Computed values

silicon native-oxide cluster Si(OSiH3)(SiH3)2-H: hydrolytic Si-H cleavage by water assisted by H3PO4 in aqueous solution, plus 3 explicit H2O, etchant conc. 1 M, proceeding associatively
functional: PBE0-D3(BJ)/SMD//B3LYP-D4
remark: this method missed its lab check; the change with temperature is unreliable
log10 of the Eyring rate constant per bond (s⁻¹) at 80 °C and 1 M etchant: -2.5
log10 of the Eyring rate constant per bond (s⁻¹) at 160 °C and 1 M etchant: -1.6

Ga-N bond breaking by OH⁻(aq) in GaN modeled as a GaCl2(H2O)-NHGa(OH)2(H2O) cluster, extra explicit H2O: 3, etchant: 1 mol/L, reaction type: hydrolysis
functional: PBE0-D3(BJ)/SMD//B3LYP-D4
remark: this method missed its lab check; the change with temperature is unreliable; the metal has fewer neighbors than in many solids, so may react far more easily than its film; the metal may hold too few waters; ωB97M-V's barriers on metals are below measured ones; forms with a further bridge, which can be much lower, were left out
log10 of the Eyring rate constant per bond (s⁻¹) at 80 °C and 1 M etchant: 3.3